Relaxed structures from a DFT study of these cases:
- hydridodimethylaluminium adsorbed on a full inhibitor layer of butanethiol (bound by BuSH → C4H9S* + ½ H2; 6.1 per nm²) on bare Cu(111)
- the reaction [C4H9S]* + AlHMe2 → Me* + [C4H9S]AlHMe (AlHMe2 = hydridodimethylaluminium) at a full inhibitor layer of butanethiol (bound by BuSH → C4H9S* + ½ H2; 6.1 per nm²) on bare Cu(111)
- the reaction AlHMe2 → AlHMe* + Me* (AlHMe2 = hydridodimethylaluminium) at a full inhibitor layer of butanethiol (bound by BuSH → C4H9S* + ½ H2; 6.1 per nm²) on bare Cu(111)
- the reaction AlHMe2 → AlMe2* + H* (AlHMe2 = hydridodimethylaluminium) at a full inhibitor layer of butanethiol (bound by BuSH → C4H9S* + ½ H2; 6.1 per nm²) on bare Cu(111)
- hydridodimethylaluminium adsorbed on a full inhibitor layer of butanethiol (bound by BuSH → C4H9S* + ½ H2; 6.1 per nm²), less one molecule per cell, on bare Cu(111)
- the reaction AlHMe2 → AlMe2* + H* (AlHMe2 = hydridodimethylaluminium) at a full inhibitor layer of butanethiol (bound by BuSH → C4H9S* + ½ H2; 6.1 per nm²), less one molecule per cell, on bare Cu(111)

They can include metastable forms and reference structures, such as a clean host or a free molecule. Learned potentials proposed many of the starting structures, and made any amorphous part.

A slab (C33Cu108H75S8), relaxed in r2SCAN+rVV10 with the first 54 atoms held:
224
Lattice="13.0813 0 0 -6.5407 11.3288 0 0 0 30" pbc="T T F"
Cu 2.907 0 6
Cu 7.267 0 6
Cu 11.628 0 6
Cu 0.727 1.259 6
Cu 5.087 1.259 6
Cu 9.448 1.259 6
Cu -1.454 2.518 6
Cu 2.907 2.518 6
Cu 7.267 2.518 6
Cu 0.727 3.776 6
Cu 5.087 3.776 6
Cu 9.448 3.776 6
Cu -1.454 5.035 6
Cu 2.907 5.035 6
Cu 7.267 5.035 6
Cu -3.634 6.294 6
Cu 0.727 6.294 6
Cu 5.087 6.294 6
Cu -1.454 7.553 6
Cu 2.907 7.553 6
Cu 7.267 7.553 6
Cu -3.634 8.811 6
Cu 0.727 8.811 6
Cu 5.087 8.811 6
Cu -5.814 10.07 6
Cu -1.453 10.07 6
Cu 2.907 10.07 6
Cu 1.454 0 8.056
Cu 5.814 0 8.056
Cu 10.174 0 8.056
Cu -0.727 1.259 8.056
Cu 3.634 1.259 8.056
Cu 7.994 1.259 8.056
Cu 1.454 2.518 8.056
Cu 5.814 2.518 8.056
Cu 10.174 2.518 8.056
Cu -0.727 3.776 8.056
Cu 3.634 3.776 8.056
Cu 7.994 3.776 8.056
Cu -2.907 5.035 8.056
Cu 1.454 5.035 8.056
Cu 5.814 5.035 8.056
Cu -0.727 6.294 8.056
Cu 3.634 6.294 8.056
Cu 7.994 6.294 8.056
Cu -2.907 7.553 8.056
Cu 1.454 7.553 8.056
Cu 5.814 7.553 8.056
Cu -5.087 8.811 8.056
Cu -0.727 8.811 8.056
Cu 3.634 8.811 8.056
Cu -2.907 10.07 8.056
Cu 1.454 10.07 8.056
Cu 5.814 10.07 8.056
Cu 6.535 1.237 10.119
Cu 2.158 1.254 10.123
Cu 10.894 1.25 10.136
Cu -0.004 2.524 10.087
Cu 4.358 2.499 10.124
Cu 8.722 2.513 10.096
Cu 2.178 3.758 10.061
Cu 6.542 3.751 10.091
Cu 10.894 3.764 10.092
Cu -0.014 5.025 10.136
Cu 4.358 5.016 10.118
Cu 8.707 5.023 10.141
Cu -2.186 6.301 10.097
Cu 2.19 6.28 10.116
Cu 6.543 6.291 10.101
Cu -0.011 7.529 10.079
Cu 4.364 7.529 10.096
Cu 8.718 7.537 10.094
Cu -2.197 8.807 10.131
Cu 2.179 8.792 10.118
Cu 6.534 8.799 10.134
Cu -4.365 10.078 10.092
Cu 0.007 10.053 10.12
Cu 4.362 10.069 10.097
Cu -2.19 11.302 10.083
Cu 2.182 11.307 10.095
Cu 6.535 11.31 10.094
Cu 5.091 1.217 12.147
Cu 9.47 1.237 12.141
Cu 0.703 1.269 12.137
Cu 2.875 2.54 12.148
Cu 7.279 2.518 12.134
Cu -1.432 2.571 12.134
Cu 2.912 4.969 12.146
Cu -1.44 5.052 12.146
Cu -3.629 6.321 12.14
Cu 0.758 6.275 12.135
Cu 5.103 6.294 12.143
Cu -3.641 8.837 12.139
Cu 0.75 8.758 12.145
Cu 5.104 8.787 12.138
Cu -5.806 10.1 12.14
Cu 2.922 10.071 12.137
Cu 2.857 0.057 12.151
Cu 5.11 3.666 12.152
Cu 9.447 3.711 12.157
Cu 0.759 3.794 12.151
Cu 7.259 5.008 12.155
Cu 2.935 7.444 12.165
Cu 7.277 7.484 12.163
Cu -1.497 7.592 12.162
Cu -1.427 10.058 12.152
Cu 0.751 11.224 12.166
Cu 5.092 11.263 12.161
C 2.139 3.846 13.849
S 4.26 0.022 13.941
S 7.988 1.187 13.905
S 12.337 1.182 13.929
S 10.168 4.922 13.927
S 5.658 4.955 13.934
S -0.077 7.535 13.932
S 3.627 8.737 13.913
S 7.992 8.705 13.934
H 2.614 2.944 14.259
H 1.117 3.877 14.26
H 2.672 4.705 14.283
H -1.231 3.655 15.103
H 7.519 3.991 15.131
H -3.43 7.417 15.127
H 9.645 0.057 15.23
H 4.113 2.099 15.188
H 7.51 5.758 15.247
H 5.364 7.63 15.154
H 1.291 9.064 15.199
H -3.109 9.165 15.219
H -0.421 9.552 15.195
H -5.578 11.312 15.151
C 4.647 1.16 15.349
H 5.719 1.368 15.295
H 9.826 1.816 15.32
C -1.724 4.609 15.313
C 6.886 4.862 15.316
H -0.984 5.413 15.269
C -3.882 8.396 15.309
C 4.794 8.544 15.336
C 0.264 8.709 15.322
H 5.485 9.39 15.293
C 0.413 0.907 15.353
C 9.104 0.998 15.367
H 1.12 1.74 15.356
H 3.194 0.221 16.624
H 7.562 0.202 16.635
C -0.379 0.852 16.647
C 8.293 1.02 16.649
C -2.463 4.594 16.637
C 6.154 4.771 16.643
H 3.354 7.63 16.641
C 0.063 7.987 16.642
C -4.603 8.47 16.641
C 4.027 8.497 16.642
H 5.503 11.304 16.638
C 4.255 0.496 16.655
H 12.04 1.723 16.7
H 7.713 1.95 16.692
H 9.929 3.741 16.664
H 5.548 3.859 16.66
H -3.094 5.488 16.708
H 5.448 5.606 16.727
H 0.719 7.109 16.674
H -0.965 7.608 16.692
H 7.707 7.692 16.684
H -5.139 9.425 16.708
H 3.384 9.383 16.714
H -1.73 10.885 16.752
H 3.929 2.291 17.798
H -0.887 3.656 17.773
H 7.796 3.934 17.76
C -1.526 4.544 17.84
C 7.106 4.782 17.836
H -0.85 5.405 17.804
H 7.734 5.679 17.792
H -3.123 7.386 17.771
H 5.59 7.558 17.789
C -3.666 8.335 17.838
H -2.906 9.123 17.792
H 1.369 9.236 17.813
H 5.625 9.303 17.838
H -0.303 9.756 17.814
H -5.368 11.28 17.837
C 0.511 0.822 17.886
C 9.166 0.91 17.895
C 4.524 1.373 17.873
H 1.167 1.701 17.878
H 5.574 1.686 17.867
H 9.907 1.717 17.89
C 4.947 8.442 17.858
C 0.338 8.868 17.856
H 3.202 11.308 17.854
H 7.622 0.15 19.216
H 3.165 0.344 19.218
C 4.212 0.656 19.181
C -0.291 0.786 19.181
C 8.355 0.961 19.183
H 10.131 3.676 19.233
H 5.757 3.83 19.243
C -2.285 4.541 19.162
C 6.372 4.731 19.169
H 0.75 7.251 19.24
H 3.515 7.548 19.22
H -0.93 7.788 19.244
C 0.105 8.131 19.168
C -4.409 8.409 19.166
C 4.177 8.417 19.171
H 5.603 11.234 19.217
H -0.933 1.666 19.269
H 7.806 1.903 19.263
H -2.906 5.436 19.257
H 5.707 5.591 19.284
H 7.937 7.605 19.251
H 3.552 9.309 19.279
H -4.949 9.356 19.261
H -1.715 11.087 19.291
H 4.402 1.295 20.046
H -1.606 4.512 20.016
H 7.068 4.733 20.011
H -3.725 8.33 20.014
H 4.849 8.376 20.031
H 0.313 8.767 20.032
H 0.361 0.758 20.056
H 8.994 0.872 20.064

A molecule (AlC5H13S), relaxed in r2SCAN+rVV10:
20
AlC5H13S
C 1.449 1.299 1.249
C 0.494 0.396 2.019
C -0.976 0.746 1.814
C -1.461 0.673 0.372
S -1.377 -1.04 -0.303
H 1.326 1.194 0.169
H 1.283 2.351 1.497
H 2.488 1.063 1.482
H 0.717 0.457 3.088
H 0.656 -0.646 1.73
H -1.598 0.091 2.431
H -1.155 1.771 2.164
H -0.888 1.339 -0.274
H -2.507 0.972 0.311
Al -0.118 -0.823 -2.058
H 0.443 0.63 -2.358
C 0.243 -2.382 -3.157
H 1.315 -2.596 -3.191
H -0.263 -3.278 -2.794
H -0.071 -2.217 -4.192

A slab (AlC34Cu108H79S8), relaxed in r2SCAN+rVV10 with the first 54 atoms held:
230
Lattice="13.0813 0 0 -6.5407 11.3288 0 0 0 30" pbc="T T F"
Cu 2.907 0 6
Cu 7.267 0 6
Cu 11.628 0 6
Cu 0.727 1.259 6
Cu 5.087 1.259 6
Cu 9.448 1.259 6
Cu -1.454 2.518 6
Cu 2.907 2.518 6
Cu 7.267 2.518 6
Cu 0.727 3.776 6
Cu 5.087 3.776 6
Cu 9.448 3.776 6
Cu -1.454 5.035 6
Cu 2.907 5.035 6
Cu 7.267 5.035 6
Cu -3.634 6.294 6
Cu 0.727 6.294 6
Cu 5.087 6.294 6
Cu -1.454 7.553 6
Cu 2.907 7.553 6
Cu 7.267 7.553 6
Cu -3.634 8.811 6
Cu 0.727 8.811 6
Cu 5.087 8.811 6
Cu -5.814 10.07 6
Cu -1.453 10.07 6
Cu 2.907 10.07 6
Cu 1.454 0 8.056
Cu 5.814 0 8.056
Cu 10.174 0 8.056
Cu -0.727 1.259 8.056
Cu 3.634 1.259 8.056
Cu 7.994 1.259 8.056
Cu 1.454 2.518 8.056
Cu 5.814 2.518 8.056
Cu 10.174 2.518 8.056
Cu -0.727 3.776 8.056
Cu 3.634 3.776 8.056
Cu 7.994 3.776 8.056
Cu -2.907 5.035 8.056
Cu 1.454 5.035 8.056
Cu 5.814 5.035 8.056
Cu -0.727 6.294 8.056
Cu 3.634 6.294 8.056
Cu 7.994 6.294 8.056
Cu -2.907 7.553 8.056
Cu 1.454 7.553 8.056
Cu 5.814 7.553 8.056
Cu -5.087 8.811 8.056
Cu -0.727 8.811 8.056
Cu 3.634 8.811 8.056
Cu -2.907 10.07 8.056
Cu 1.454 10.07 8.056
Cu 5.814 10.07 8.056
Cu 2.179 1.249 10.126
Cu 6.532 1.243 10.135
Cu 10.892 1.236 10.121
Cu 0.004 2.506 10.087
Cu 4.354 2.519 10.12
Cu 8.719 2.524 10.102
Cu 2.182 3.74 10.091
Cu 6.519 3.742 10.106
Cu 10.882 3.752 10.086
Cu -0.007 5.019 10.09
Cu 4.332 5.02 10.126
Cu 8.718 5.022 10.092
Cu -2.199 6.288 10.086
Cu 2.184 6.303 10.115
Cu 6.51 6.291 10.107
Cu 4.359 7.533 10.123
Cu 8.721 7.517 10.101
Cu -0.009 7.552 10.074
Cu -2.196 8.808 10.127
Cu 2.171 8.803 10.126
Cu 6.541 8.801 10.124
Cu -4.362 10.057 10.085
Cu 0 10.063 10.116
Cu 4.371 10.069 10.112
Cu -2.167 11.308 10.1
Cu 2.175 11.321 10.081
Cu 6.543 11.309 10.112
Cu 0.772 1.276 12.142
Cu 9.454 1.266 12.13
Cu -1.464 2.558 12.099
Cu 0.707 3.79 12.14
Cu -1.44 5.017 12.103
Cu 2.817 5.034 12.13
Cu 7.274 5.008 12.055
Cu 0.693 6.292 12.092
Cu 7.261 7.43 12.144
Cu -1.474 7.474 12.103
Cu -3.645 8.772 12.144
Cu 5.146 8.79 12.136
Cu -5.794 10.114 12.148
Cu 2.89 10.115 12.093
Cu -3.625 11.257 12.101
Cu 5.114 1.257 12.151
Cu 2.914 2.544 12.206
Cu 7.269 2.573 12.165
Cu 5.103 3.774 12.193
Cu 9.471 3.756 12.19
Cu -3.609 6.275 12.191
Cu 5.067 6.264 12.207
Cu 2.894 7.522 12.218
Cu 0.74 8.774 12.168
Cu -1.463 10.08 12.185
Cu 0.731 11.266 12.155
Cu 5.087 11.308 12.202
H 1.994 4.232 13.352
S -0.587 1.208 13.926
S 3.685 1.164 13.925
S 7.967 1.249 13.906
S 7.878 8.732 13.886
S -0.736 8.814 13.91
S 3.771 8.911 13.897
S 9.531 5.011 14.074
S 4.847 5.004 14.161
Al 2.618 4.869 14.915
H -1.432 5.817 14.938
H -1.514 4.04 14.975
H 1.9 7.424 14.976
H 9.783 0.373 15.218
H 5.73 1.363 15.201
H 9.791 2.149 15.188
H 6.695 3.938 15.249
C -2.07 4.962 15.179
H 6.911 5.687 15.151
H -3.337 7.908 15.169
H 1.201 0.295 15.254
C 9.162 1.265 15.324
H 1.117 9.392 15.335
H 6.293 10.607 15.31
C 0.115 0.305 15.38
C 4.684 1.559 15.44
C 6.202 4.899 15.418
H 0.662 6.262 15.424
H 5.578 8.274 15.352
C -4.078 8.689 15.354
C 0.036 9.515 15.438
H -3.568 9.657 15.365
H -0.187 10.582 15.426
C 1.728 6.5 15.523
C 4.494 8.303 15.488
H 4.557 2.633 15.583
H 4.126 7.283 15.588
H 2.051 2.468 15.754
C 2.147 3.46 16.194
H -0.401 7.733 16.54
H -2.084 11.055 16.54
C 8.403 1.295 16.638
H 0.015 2.039 16.615
H 7.731 2.161 16.639
H 1.162 3.765 16.564
C -2.567 5.015 16.615
H 1.916 6.67 16.592
H 7.763 7.441 16.579
C -4.872 8.441 16.624
H 2.998 9.355 16.613
H 4.57 10.127 16.629
H 7.765 0.409 16.706
H 3.119 0.846 16.727
C 4.209 0.786 16.655
C -0.311 0.999 16.655
H 11.679 1.02 16.71
H 9.737 4.253 16.75
C -0.511 8.814 16.665
H -1.583 9.008 16.748
C 4.073 9.153 16.673
H 7.377 9.15 16.678
C 5.699 5.041 16.84
H -3.064 5.978 16.783
H 4.902 4.315 17.027
H 5.254 6.031 16.978
H 2.799 3.39 17.07
H -1.026 3.82 17.514
H -0.668 5.534 17.497
H 7.265 3.856 17.717
C -1.474 4.809 17.656
H 7.608 5.567 17.695
H 1.338 0.208 17.792
H 9.975 2.221 17.786
H -3.181 7.878 17.832
H 1.272 9.101 17.82
C 0.257 0.347 17.91
H 9.965 0.471 17.859
C 4.821 1.324 17.948
H 5.911 1.255 17.894
C 9.314 1.35 17.861
C 6.808 4.839 17.869
C -4.02 8.58 17.882
C 0.194 9.239 17.948
H -3.577 9.582 17.899
H 4.59 2.391 18.032
H 3.831 7.518 18.043
H 5.447 8.196 18.032
C 4.384 8.464 18.002
H 6.378 10.67 18.023
H 0.039 10.311 18.116
H -0.076 7.383 19.03
H 0.464 2.151 19.085
C -2.014 4.927 19.076
H -2 10.861 19.143
C 4.314 0.6 19.188
C -0.019 1.173 19.159
C 8.547 1.396 19.177
H 7.901 2.276 19.233
H 7.855 7.342 19.195
C -4.8 8.347 19.169
C -0.276 8.449 19.162
C 4.033 9.308 19.221
H 2.975 9.582 19.221
H 4.61 10.235 19.244
H 7.912 0.514 19.293
H 3.23 0.704 19.284
H 11.99 1.345 19.289
H 10.27 4.198 19.251
C 6.294 4.953 19.297
H -2.434 5.921 19.254
H -1.352 8.564 19.318
H 7.46 9.06 19.268
H 5.544 4.185 19.505
H 5.825 5.925 19.469
H -1.235 4.755 19.822
H 9.228 1.428 20.03
H 7.101 4.838 20.024
H -4.158 8.458 20.046
H 0.353 0.681 20.061
H 4.77 0.998 20.097
H 0.229 8.775 20.074
H 4.237 8.768 20.147

A slab (AlC34Cu108H79S8), relaxed in r2SCAN+rVV10 with the first 54 atoms held:
230
Lattice="13.0813 0 0 -6.5407 11.3288 0 0 0 30" pbc="T T F"
Cu 2.907 0 6
Cu 7.267 0 6
Cu 11.628 0 6
Cu 0.727 1.259 6
Cu 5.087 1.259 6
Cu 9.448 1.259 6
Cu -1.454 2.518 6
Cu 2.907 2.518 6
Cu 7.267 2.518 6
Cu 0.727 3.776 6
Cu 5.087 3.776 6
Cu 9.448 3.776 6
Cu -1.454 5.035 6
Cu 2.907 5.035 6
Cu 7.267 5.035 6
Cu -3.634 6.294 6
Cu 0.727 6.294 6
Cu 5.087 6.294 6
Cu -1.454 7.553 6
Cu 2.907 7.553 6
Cu 7.267 7.553 6
Cu -3.634 8.811 6
Cu 0.727 8.811 6
Cu 5.087 8.811 6
Cu -5.814 10.07 6
Cu -1.453 10.07 6
Cu 2.907 10.07 6
Cu 1.454 0 8.056
Cu 5.814 0 8.056
Cu 10.174 0 8.056
Cu -0.727 1.259 8.056
Cu 3.634 1.259 8.056
Cu 7.994 1.259 8.056
Cu 1.454 2.518 8.056
Cu 5.814 2.518 8.056
Cu 10.174 2.518 8.056
Cu -0.727 3.776 8.056
Cu 3.634 3.776 8.056
Cu 7.994 3.776 8.056
Cu -2.907 5.035 8.056
Cu 1.454 5.035 8.056
Cu 5.814 5.035 8.056
Cu -0.727 6.294 8.056
Cu 3.634 6.294 8.056
Cu 7.994 6.294 8.056
Cu -2.907 7.553 8.056
Cu 1.454 7.553 8.056
Cu 5.814 7.553 8.056
Cu -5.087 8.811 8.056
Cu -0.727 8.811 8.056
Cu 3.634 8.811 8.056
Cu -2.907 10.07 8.056
Cu 1.454 10.07 8.056
Cu 5.814 10.07 8.056
Cu 6.538 1.239 10.132
Cu 10.887 1.234 10.126
Cu 2.181 1.254 10.115
Cu -0.01 2.513 10.09
Cu 4.357 2.519 10.119
Cu 8.717 2.504 10.092
Cu 2.177 3.739 10.115
Cu 6.525 3.748 10.105
Cu 10.894 3.734 10.106
Cu -0.023 4.996 10.127
Cu 4.34 5.018 10.123
Cu 8.727 5.015 10.098
Cu -2.193 6.275 10.081
Cu 2.176 6.272 10.068
Cu 6.527 6.292 10.092
Cu -0.014 7.537 10.068
Cu 4.374 7.534 10.114
Cu 8.718 7.53 10.091
Cu -2.193 8.801 10.114
Cu 2.15 8.798 10.104
Cu 6.537 8.808 10.122
Cu -4.365 10.062 10.085
Cu -0.009 10.06 10.107
Cu 4.35 10.062 10.085
Cu -6.533 11.319 10.115
Cu -2.174 11.311 10.104
Cu 2.177 11.295 10.098
Cu 9.436 1.209 12.133
Cu 0.753 1.293 12.139
Cu 9.457 3.723 12.148
Cu 7.293 5.044 12.059
Cu 2.854 5.053 12.135
Cu 0.699 6.281 12.072
Cu -1.466 7.487 12.091
Cu 2.886 7.513 12.079
Cu 7.252 7.499 12.139
Cu -3.621 8.811 12.12
Cu 5.087 8.805 12.15
Cu 2.861 9.983 12.144
Cu -3.637 11.303 12.107
Cu 0.738 11.259 12.148
Cu 5.118 11.316 12.144
Cu 5.136 1.269 12.152
Cu 2.943 2.549 12.207
Cu 11.582 2.46 12.167
Cu 7.276 2.588 12.159
Cu 0.736 3.798 12.188
Cu 5.121 3.796 12.183
Cu -1.469 5.011 12.16
Cu -3.64 6.333 12.151
Cu 5.081 6.319 12.184
Cu 0.725 8.754 12.167
Cu -5.796 10.143 12.163
Cu -1.465 10.098 12.171
H 2.165 4.545 13.504
S 7.977 1.355 13.912
S -5.069 8.831 13.884
S -0.721 8.893 13.923
S 4.296 10.079 13.919
S 3.765 1.251 13.952
S -0.112 2.386 13.954
S 10.031 5.098 13.95
S 5.097 5.115 14.135
H 2.472 7.957 14.527
Al 2.882 5.342 14.892
H 12.767 0.253 15.066
H 9.644 2.59 15.138
H 7.032 6.169 15.092
H -1.266 6.261 15.095
H 1.096 7.028 15.073
H 7.136 4.401 15.158
H -1.104 4.491 15.236
C 2.18 7.142 15.194
H 4.524 8.04 15.198
H 1.114 9.732 15.247
H -3.376 9.877 15.228
H 9.865 0.83 15.291
H 1.29 0.984 15.298
C 0.212 1.176 15.319
H 5.74 1.641 15.286
C 9.134 1.642 15.333
C -1.802 5.331 15.302
H -3.288 8.107 15.319
C 6.484 5.259 15.352
C -3.963 8.965 15.364
C 4.832 9.072 15.375
H 5.922 9.108 15.377
C 0.032 9.733 15.393
H -0.317 10.766 15.363
C 4.676 1.795 15.477
H 4.492 2.865 15.56
H 2.355 7.465 16.229
H 2.371 3.145 16.272
C 2.392 4.223 16.435
H 3.147 9.717 16.542
C 8.364 1.65 16.642
C -0.241 1.774 16.638
H 11.752 1.886 16.631
H 7.654 2.486 16.643
C -2.522 5.365 16.638
H -0.042 7.979 16.617
C -4.787 8.988 16.638
C 4.235 9.646 16.646
H -5.451 9.859 16.624
H 4.501 0.004 16.655
H 7.764 0.737 16.712
H 3.097 1.049 16.732
C 4.193 1.053 16.71
H 0.174 2.78 16.729
H 1.378 4.538 16.71
H 9.887 4.502 16.702
H -3.169 6.249 16.681
H 7.645 8.105 16.663
H -1.465 8.996 16.743
C -0.374 9.02 16.667
C 5.972 5.278 16.778
H 4.597 10.671 16.772
H 5.308 6.14 16.914
H 5.363 4.387 16.959
H 3.025 4.431 17.304
H 7.716 6.211 17.642
H 7.748 4.466 17.678
H 1.272 0.78 17.801
H 9.89 2.644 17.799
H -0.96 4.45 17.793
C 7.09 5.33 17.815
C -1.575 5.355 17.833
H -0.884 6.202 17.761
H 4.105 7.84 17.806
H 1.299 9.759 17.795
H 6.261 11.305 17.839
H 9.967 0.896 17.857
C 0.193 0.964 17.856
C 9.272 1.742 17.866
H -3.242 8.176 17.897
H 5.662 8.639 17.909
C 4.582 8.824 17.885
C -3.931 9.027 17.9
C 0.213 9.674 17.913
H -3.307 9.926 17.882
C 4.714 1.685 18
H 5.808 1.718 17.974
H 4.375 2.725 18.039
H -0.163 10.698 17.997
H 0.332 7.896 19.148
C -0.133 1.673 19.164
C 8.499 1.747 19.179
H 11.877 1.88 19.243
H 0.392 2.63 19.223
H 7.818 2.6 19.236
C 6.547 5.348 19.237
C -2.319 5.41 19.162
H -2.908 6.327 19.248
C -0.106 8.897 19.184
C -4.758 9.009 19.18
C 4.151 9.499 19.181
H 3.073 9.679 19.194
H -5.453 9.851 19.211
H 7.9 0.838 19.284
H 3.154 0.946 19.315
C 4.246 0.96 19.255
H 10.071 4.567 19.258
H 7.735 8.091 19.256
H -1.185 8.779 19.311
H 4.646 10.467 19.304
H -1.95 11.252 19.272
H 5.947 4.455 19.437
H 5.905 6.218 19.398
H 0.157 1.077 20.032
H 9.173 1.801 20.037
H -1.631 5.374 20.009
H 7.353 5.383 19.974
H 4.397 8.888 20.052
H -4.121 9.07 20.065
H 0.282 9.4 20.073
H 4.622 1.448 20.157

A slab (C32Cu108H72S8), relaxed in r2SCAN+rVV10 with the first 54 atoms held:
220
Lattice="13.0813 0 0 -6.5407 11.3288 0 0 0 27.5" pbc="T T F"
Cu 2.907 0 6
Cu 7.267 0 6
Cu 11.628 0 6
Cu 0.727 1.259 6
Cu 5.087 1.259 6
Cu 9.448 1.259 6
Cu -1.454 2.518 6
Cu 2.907 2.518 6
Cu 7.267 2.518 6
Cu 0.727 3.776 6
Cu 5.087 3.776 6
Cu 9.448 3.776 6
Cu -1.454 5.035 6
Cu 2.907 5.035 6
Cu 7.267 5.035 6
Cu -3.634 6.294 6
Cu 0.727 6.294 6
Cu 5.087 6.294 6
Cu -1.454 7.553 6
Cu 2.907 7.553 6
Cu 7.267 7.553 6
Cu -3.634 8.811 6
Cu 0.727 8.811 6
Cu 5.087 8.811 6
Cu -5.814 10.07 6
Cu -1.453 10.07 6
Cu 2.907 10.07 6
Cu 1.454 0 8.055
Cu 5.814 0 8.055
Cu 10.174 0 8.055
Cu -0.727 1.259 8.055
Cu 3.634 1.259 8.055
Cu 7.994 1.259 8.055
Cu 1.454 2.518 8.055
Cu 5.814 2.518 8.055
Cu 10.174 2.518 8.055
Cu -0.727 3.776 8.055
Cu 3.634 3.776 8.055
Cu 7.994 3.776 8.055
Cu -2.907 5.035 8.055
Cu 1.454 5.035 8.055
Cu 5.814 5.035 8.055
Cu -0.727 6.294 8.055
Cu 3.634 6.294 8.055
Cu 7.994 6.294 8.055
Cu -2.907 7.553 8.055
Cu 1.454 7.553 8.055
Cu 5.814 7.553 8.055
Cu -5.087 8.811 8.055
Cu -0.727 8.811 8.055
Cu 3.634 8.811 8.055
Cu -2.907 10.07 8.055
Cu 1.454 10.07 8.055
Cu 5.814 10.07 8.055
Cu 6.538 1.242 10.133
Cu 10.876 1.244 10.129
Cu 2.176 1.262 10.11
Cu -0.011 2.525 10.087
Cu 4.363 2.523 10.132
Cu 8.717 2.513 10.091
Cu 2.188 3.746 10.129
Cu 6.528 3.75 10.109
Cu 10.898 3.747 10.107
Cu -0.022 5.01 10.129
Cu 4.367 5.025 10.1
Cu 8.716 5.024 10.114
Cu -2.19 6.279 10.083
Cu 2.183 6.287 10.07
Cu 6.534 6.303 10.093
Cu -0.01 7.538 10.076
Cu 4.376 7.539 10.111
Cu 8.723 7.536 10.095
Cu -2.194 8.805 10.124
Cu 2.152 8.804 10.112
Cu 6.535 8.814 10.118
Cu -4.365 10.066 10.08
Cu -0.006 10.062 10.119
Cu 4.349 10.068 10.08
Cu -6.536 11.327 10.113
Cu -2.172 11.315 10.113
Cu 2.176 11.297 10.103
Cu 9.419 1.226 12.148
Cu 0.728 1.301 12.136
Cu 9.457 3.741 12.143
Cu 2.896 5.062 12.101
Cu 7.266 5.052 12.091
Cu 0.743 6.271 12.103
Cu -1.459 7.492 12.09
Cu 2.889 7.513 12.092
Cu 7.265 7.511 12.134
Cu -3.637 8.825 12.136
Cu 5.093 8.82 12.139
Cu -3.654 11.318 12.093
Cu 5.09 11.324 12.132
Cu 5.145 1.273 12.158
Cu 11.578 2.463 12.166
Cu 2.926 2.563 12.225
Cu 7.282 2.598 12.154
Cu 0.776 3.82 12.187
Cu 5.106 3.795 12.21
Cu -1.444 5.017 12.161
Cu -3.639 6.341 12.158
Cu 5.089 6.349 12.187
Cu 0.738 8.746 12.177
Cu 2.866 9.996 12.158
Cu -1.467 10.095 12.186
Cu -5.809 10.163 12.154
Cu 0.741 11.261 12.16
S 3.764 1.257 13.93
S 7.877 1.362 13.935
S -0.08 2.501 13.929
S 10.11 5.126 13.941
S 7.927 8.847 13.883
S -0.678 8.898 13.938
S 4.244 9.962 13.943
S 5.079 5.123 14.059
H 7.149 4.266 14.996
H 7.142 6.037 14.956
H 9.647 2.55 15.071
H -1.276 6.402 15.097
H 3.669 7.93 15.124
H 12.552 0.513 15.198
H 9.852 0.785 15.185
H 1.211 0.877 15.164
H -0.985 4.65 15.217
C 6.543 5.154 15.196
H 5.405 8.289 15.23
H -3.457 9.897 15.223
H 1.179 9.853 15.16
C 0.216 1.307 15.312
C 9.135 1.606 15.276
C -1.743 5.434 15.296
H -3.351 8.127 15.299
C 4.402 8.719 15.309
C -4.036 8.977 15.347
H 5.418 2.24 15.369
C 0.116 9.738 15.385
H -0.328 10.734 15.434
C 4.345 2.068 15.492
H 3.84 3.034 15.542
H 4.553 0.24 16.607
C 8.441 1.603 16.626
C 0.088 2.036 16.638
C 6.032 5.188 16.628
C -2.466 5.397 16.628
H 0.402 7.978 16.578
H 7.6 8.073 16.646
C -0.13 8.935 16.648
C -4.865 8.979 16.618
C 4.187 9.424 16.636
H -5.565 9.823 16.596
H 7.835 0.696 16.72
H 2.968 0.977 16.722
C 4.04 1.204 16.701
H 7.739 2.444 16.676
H -0.887 2.536 16.677
H 0.844 2.829 16.692
H 10.039 4.468 16.697
H 5.366 6.049 16.747
H -3.206 6.205 16.661
H -1.197 8.691 16.72
H 3.184 9.867 16.652
H 4.89 10.262 16.704
H 5.415 4.303 16.811
H 7.82 4.405 17.546
H 7.748 6.147 17.518
H 10.107 0.823 17.742
H 10.04 2.572 17.699
C 7.138 5.251 17.677
H 12.55 0.324 17.782
H 1.194 0.602 17.81
C 0.225 1.113 17.845
C 9.419 1.675 17.795
H -0.793 4.699 17.789
C -1.534 5.505 17.83
H -0.971 6.441 17.773
H 3.681 7.668 17.782
H 5.383 8.095 17.825
C 4.372 8.517 17.848
H 1.361 9.937 17.837
H -3.401 9.968 17.845
H -3.29 8.22 17.872
C -4.004 9.053 17.874
C 0.299 9.68 17.907
C 4.442 1.879 18.01
H 5.519 2.085 17.994
H -0.237 10.635 17.955
H 3.945 2.853 18.077
C 8.707 1.683 19.142
C 6.584 5.251 19.096
C -2.297 5.441 19.148
H 4.609 0.082 19.224
C 4.094 1.046 19.238
C 0.077 1.858 19.164
H -0.911 2.321 19.239
H 8.044 2.549 19.228
H 0.821 2.655 19.249
H 10.231 4.502 19.235
H -3.025 6.254 19.22
H 0.605 7.943 19.17
H 7.683 8.084 19.224
C 0.047 8.883 19.18
C -4.832 9.016 19.151
C 4.162 9.261 19.161
H 3.153 9.677 19.223
H -5.551 9.84 19.174
H 3.021 0.843 19.283
H 8.093 0.786 19.264
H 6.008 4.342 19.29
H 5.915 6.101 19.256
H -1.014 8.635 19.282
H 4.864 10.094 19.255
H 7.382 5.306 19.84
H 0.202 1.192 20.02
H 9.414 1.72 19.972
H -1.627 5.516 20.007
H 4.305 8.606 20.023
H -4.204 9.096 20.041
H 0.348 9.441 20.069
H 4.373 1.558 20.161
